Crystal & Theory & Electronic density of states near the Fermi level (within about 0.4 eV) [states/eV per atom] \\
\hline
C$_2$SiTi$_3$ MAX phase & AM05 & 0.311 \\